Calculated properties

r²SCAN predicts that Sr6Ru5O18 (space group P3) has a density ρ of 5.86 g/cm3, an energy relative to competing phases of 16 meV atom⁻¹ and a cohesive energy of 5.28 eV/atom.

HSE predicts that Mg5Mn2O8 (space group Immm) (remark: the magnetic order is undecided) has a magnetization M of 0.0 Bohr magnetons per atom.

r²SCAN predicts that Ca5LaCoGe5 (space group P2_1/m) has a bulk elastic modulus of 48 GPa.

r²SCAN predicts that a (111) slab of Cs3TiS3 (space group Cmce) has a surface formation energy of 0.2 J m-2.

r²SCAN predicts that a (11-20) slab of Hf7N (space group P6_3/mmc) has a work function Φ of 3.2 eV.

a fit to the RPA's screening (on r2SCAN's bands) predicts that CdZn2Se3 (space group Cc) has a screening parameter μ of 1.21 Å⁻¹.

r²SCAN gives a (101) slab of Ca6NiAu5 (space group P4/mmm) (no spin) a surface formation energy of 0.8 J m-2.

HSE gives Ba8Hf3Nb4O24 (space group Pm-3m) a volume per atom of 14 Å³/atom.

HSE gives Hf3TiO2N4 (space group Ibca) a computed Eg (direct) of 2.74 eV and a computed band gap in the presence of spin-orbit coupling of 2.64 eV.

r²SCAN gives NaTiAl2B4 (space group P6_3/mmc) a magnetization M of 0.0 Bohr magnetons per atom.

r2SCAN+rVV10 predicts that In3SbSe6 (space group C2/m) has a volume per atom of 27 Å³/atom.

r²SCAN predicts that a (01-15) slab of GaVO2 (space group R-3m) has a work function Φ of 3.8 eV.

r²SCAN gives CoRuP2 (space group Pmc2_1) a bulk elastic modulus of 211 GPa.

r²SCAN gives Hf3V11C12 (space group R-3) a magnetization M of 0.0 Bohr magnetons per atom.

the study of adsorption in HSE06+D4 (starting from r2SCAN's structures) predicts that a (100) slab of orthorhombic yttrium molybdate (space group Pbcn) has a ΔE_ads(OH) at the HSE06-D4 level of 2.10 eV.

r2SCAN+rVV10 predicts that YZrGe2 (space group Pmn2_1) has an average energy of a set of vacancies of 1.99 eV.

r2SCAN+U gives CuFeMo2O8 (space group C2/c) a density ρ of 4.34 g/cm3 and an energy relative to competing phases of 29 meV atom⁻¹.

r2SCAN+rVV10 predicts that RbDy2CuS4 (space group Cmcm) (remark: 4f moments left out) has a magnetization M of 0.0 Bohr magnetons per atom.

r²SCAN gives the (001) surface of AgNi2AlO6 (space group C2/m) (no spin) (remark: may be polar) a surface formation energy of 1.0 J m-2.

r²SCAN gives Hf3Rh2Bi2 (space group I4/mmm) a ΔHf of -0.6 eV/atom.

r²SCAN predicts that a (011) slab of orthorhombic platinum silicide (slab: large) has a r2SCAN-calculated hydrogen adsorption energy ΔE_H of -0.81 eV.

r²SCAN gives a (11-1) slab of InGaF4 (space group P2_1/c) a surface formation energy of 0.4 J m-2.

r2SCAN+rVV10 gives a (210) slab of Tb2CdTe4 (space group Fd-3m) a surface formation energy of 0.6 J m-2.

r²SCAN gives Rb6NaLa3Th2O12 (space group Pnnm) a ΔHf of -2.8 eV/atom.